DFT results

amorphous HfO2 surface with an OH density of 6.7 nm⁻², reaction Hf(NMe2)4 → HfC8H24N4(H)* (in which the surface's O-H bond parts, with what it took from the surface in brackets; Hf(NMe2)4 = tetrakis(dimethylamido)hafnium) at a full inhibitor layer of benzotriazole (bound by benzotriazole + OH* → C6H4N3* + H2O; 4.2 per nm²), surface cell area 1.19 nm² / rev-vdW-DF2//r2SCAN+rVV10 (remark: not checked against measurements; one patch of a glass that a learned potential made; the inhibitors move aside, over an unknown barrier) / ΔE‡ relative to the separated reactants: 1.76 eV / surface reaction barrier starting from the adsorbed state: 2.49 eV
bare Ru(0001), reaction [C4H9S]* + Al(iBu)3 → iBu* + [C4H9S]Al(iBu)2 (Al(iBu)3 = triisobutylaluminium) at a full inhibitor layer of butanethiol (bound by BuSH → C4H9S* + ½ H2; 5.7 per nm²), 1.57 nm² cell / optB88-vdW//r2SCAN+rVV10 (remark: not checked against measurements; a surface atom is drawn up, over an unknown barrier; an inhibitor lifts off the surface, over an unknown barrier; from a constrained structure, not a true saddle) / ΔE‡ relative to the separated reactants: 4.16 eV / surface reaction barrier starting from the adsorbed state: 5.14 eV
clean (100)-oriented TiN surface, reaction [C4H11Si]* + Ru(tmm)(CO)3 → [C4H11Si]Ru(tmm)(CO)2* + CO (Ru(tmm)(CO)3 = tricarbonyl(trimethylenemethane)ruthenium) at a full inhibitor layer of butylsilane (bound by SiH3(nBu) → SiC4H11* + ½ H2; 5.6 per nm²), surface cell area 1.78 nm² / optB88-vdW//r2SCAN+rVV10 (remark: not checked against measurements; from a constrained structure, not a true saddle; other bonds change too) / ΔE‡ relative to the separated reactants: 6.45 eV
pristine Cu(100), reaction [C4H9S]* + HfCl4 → Cl* + [C4H9S]HfCl3 at a full inhibitor layer of butanethiol (bound by BuSH → C4H9S* + ½ H2; 5.9 per nm²), surface cell area 1.01 nm² / r2SCAN+rVV10 (remark: not checked against measurements; a higher saddle may lie on the way; from a constrained structure, not a true saddle; the true top may be higher) / ΔE‡ relative to the separated reactants: 1.73 eV / surface reaction barrier starting from the adsorbed state: 2.07 eV
W(110) with a (2×1) array of threefold-coordinated O adatoms at a coverage of 0.5 ML, reaction MoO2Cl2 → MoO2Cl* + Cl* at a full inhibitor layer of aniline (bound by aniline → C6H6N* + ½ H2; 3.5 per nm²), surface cell area 1.70 nm² / rev-vdW-DF2//r2SCAN+rVV10 (remark: not checked against measurements; the top may be a constrained point on the way into the layer) / ΔE‡ relative to the separated reactants: 0.33 eV / transition-state energy difference between the inhibited and uninhibited surfaces (inhibited − uninhibited, each at its best site): 2.09 eV
amorphous SiO2 with 4.1 OH per nm², reaction [C7H5O2]* + HfCl4 → Cl* + [C7H5O2]HfCl3 at a full inhibitor layer of benzoic acid (bound by PhCOOH + OH* → C7H5O2* + H2O; 3.4 per nm²), 1.45 nm² cell / HSE06-D3(BJ)//r2SCAN+rVV10 (remark: not checked against measurements; an unconfirmed saddle; one patch of a glass that a learned potential made; the slab has a lower form) / ΔE‡ relative to the separated reactants: 0.22 eV / surface reaction barrier starting from the adsorbed state: 1.28 eV
clean (010) surface of orthorhombic NiSi (Pnma, b < a and b < c), reaction Ru(EtCp)2 → C14H17Ru* + H* (by C-H scission; Ru(EtCp)2 = bis(ethylcyclopentadienyl)ruthenium) at a full inhibitor layer of aniline (bound by aniline → C6H6N* + H*; 2.7 per nm²), surface cell area 1.13 nm² / r2SCAN+rVV10 (remark: not checked against measurements; from a constrained structure, not a true saddle; the slab has a lower form; the top may be a constrained point on the way into the layer) / ΔE‡ relative to the separated reactants: 0.77 eV / transition-state energy difference between the inhibited and uninhibited surfaces (inhibited − uninhibited, each at its best site): 2.11 eV
bare WC(0001), W-terminated, reaction [C4H12NSi]* + Hf(NMe2)4 → NMe2* + [C4H12NSi]Hf(NMe2)3* (Hf(NMe2)4 = tetrakis(dimethylamido)hafnium) at a full inhibitor layer of (dimethylamino)trimethylsilane (bound by SiMe3(NMe2) → SiC4H12N* + CH3*; 1.1 per nm²), surface cell area 0.88 nm² / r2SCAN+rVV10 (remark: not checked against measurements; from a constrained structure, not a true saddle) / ΔE‡ relative to the separated reactants: 2.39 eV / surface reaction barrier starting from the adsorbed state: 3.41 eV
Mo(110), with half a layer of O in threefold hollows (2×1), reaction Ru(tmm)(CO)3 → RuC6H6O2* + CO* (Ru(tmm)(CO)3 = tricarbonyl(trimethylenemethane)ruthenium) at a full inhibitor layer of aniline (bound by aniline → C6H6N* + ½ H2; 3.9 per nm²), 1.82 nm² cell / optB88-vdW//r2SCAN+rVV10 (remark: not checked against measurements; a higher saddle may lie on the way; from a constrained structure, not a true saddle; the inhibitors move aside, over an unknown barrier) / ΔE‡ relative to the separated reactants: 2.70 eV / surface reaction barrier starting from the adsorbed state: 3.28 eV / transition-state energy difference between the inhibited and uninhibited surfaces (inhibited − uninhibited, each at its best site): 3.11 eV
amorphous Al2O3 surface with an OH density of 7.2 nm⁻², reaction [C2H3O2]* + MoO2(acac)2 → acac* + [C2H3O2]MoO2(acac)* (MoO2(acac)2 = bis(acetylacetonato)dioxomolybdenum) at a full inhibitor layer of acetic acid (bound by AcOH + OH* → C2H3O2* + H2O; 5.4 per nm²), less one molecule per cell,, surface cell area 1.11 nm² / optB88-vdW//r2SCAN+rVV10 (remark: not checked against measurements; from a constrained structure, not a true saddle; one patch of a glass that a learned potential made; the reference layer relaxed to a lower form; the slab has a lower form) / ΔE‡ relative to the separated reactants: 0.92 eV / surface reaction barrier starting from the adsorbed state: 2.38 eV